Computed values

gaseous SiH2IN(CH3)2 by ωB97X-D3(BJ) -> dipole moment 2.30 D
Si substituting for Sc at the coincidence interface of Al₃Sc(111) with Ta-terminated WC-type TaN(0001), 0.87 nm² of interface per solute atom, surface cell ratio 1:4, relative rotation 0°, residual TaN strain -1.6% / -1.6% by r²SCAN (remark: this method missed its lab check; an idealized interface, with no sites tried inside the TaN; the host has moments that may be an artifact; the conductor would break within itself first) -> Rice-Wang change in the work of separation per solute atom (negative if embrittling) (solute on the Al3Sc fracture surface) 0.20 eV, change in the work of separation per area (solute on the Al3Sc fracture surface) 0.04 J/m²
the gas-phase reaction SiH2Cl2 → SiHCl + HCl by optB88-vdW//PBE0-D3(BJ) (remark: not checked against measurements) -> reaction enthalpy at 298 K 266.1 kJ/mol
IF5 adsorbed on hydroxylated α-Al2O3(0001), with 15.3 bridging OH per nm², coverage 0.73 per nm², intact by r2SCAN+rVV10 -> shortest bond from adsorbate I to surface O 2.64 Å, largest change in I-F bond length on adsorption 0.066 Å
CH₃O* → HCHO* + H* on the Si-terminated Mo₃Si(110) surface by harmonic transition-state theory on rev-vdW-DF2 (remark: this method missed its lab check on barriers) -> log10 of the forward rate constant in s⁻¹ (200 °C) 1.5, log10 of the forward rate constant in s⁻¹ (300 °C) 3.3, log10 of the forward rate constant in s⁻¹ (400 °C) 4.6, log10 of the backward rate constant in s⁻¹ (300 °C, per site at unit coverages) 10.2
the gas-phase dissociation BH3(NCMe) → BH2(NCMe) + H, NCMe: acetonitrile by ωB97M-V//ωB97X-D3(BJ) (remark: not checked against measurements) -> bond dissociation energy at 0 K 3.20 eV
C at the Σ11 (332)[1-10] symmetric tilt grain boundary in bcc Mo, Mo substitutional site, 0.7 Å off the boundary plane, 1 solute/0.93 nm² by r²SCAN (remark: this method missed its lab check; the solute relaxes over 1 Å off that site) -> segregation energy from an interstitial site in bulk Mo (negative if bound) -0.40 eV
a-Si₃N₄ with 4.3 NH₂/nm² and 4.3 NH/nm², reaction NH2* + OctPO3H2 → C8H18O3P* + NH3 (OctPO3H2 = octylphosphonic acid), 2.33 nm² periodic slab, gas held at 10 Pa by transition-state theory on rev-vdW-DF2//r2SCAN+rVV10 (remark: this method missed its lab check on sticking probabilities; its edge-sharing tetrahedra may be unusually reactive; one patch of a glass that a learned potential made; the slab has a lower form; with estimated vibrations) -> Arrhenius activation energy of the reaction from the adsorbed state (250 °C) 0.69 eV, log10 of the rate constant of the reaction from the adsorbed state in s⁻¹ (250 °C) 7.2, log10 of the reaction probability per collision (250 °C) 0.0
gaseous GaH2(iBu) by PBE0-D3(BJ) -> dipole moment 0.98 D, HOMO energy -7.46 eV, calculated HOMO-LUMO gap 6.14 eV, zero-point energy 352.4 kJ/mol, standard entropy at 298 K 363 J/(mol K), harmonic wavenumber of the strongest infrared band 1951 cm-1
uncovered (111) face of copper, C atom (in CH3Cl2Si; bonded to 3 H and Si) of reacted SiMeCl3 (split into CH3Cl2Si (on Cu) and Cl (on Cu)), at a coverage of 1.14/nm² by r2SCAN on r2SCAN+rVV10 geometries (remark: other products may be lower) -> Bader charge of C (ground state) -0.78 e, Bader charge of C (with the core hole, counting its charge) -1.42 e, adsorbate's gain of Bader electrons with the core hole (which overstates the charge transfer) 0.61
near-interface Sn_Ga plus H in an a-HfO₂/a-InGaZnO₄ stack, at a depth of 6.2 Å in amorphous InGaZnO₄ from interface 1 by HISS (remark: one site in one model; one charge is only metastable; the glass itself may hold the carrier; the same calculation in HSE06 missed its lab check) -> transition level above valence band of amorphous InGaZnO4 (+2/+1) 4.42 eV, transition level above valence band of amorphous InGaZnO4 (+2/0) 3.62 eV
gas-phase dissociation CH3CO → CH2=C=O + H, parent molecule: acetyl radical by CCSD(T)//ωB97X-D3(BJ) (remark: not checked against measurements) -> bond dissociation energy at 0 K 1.80 eV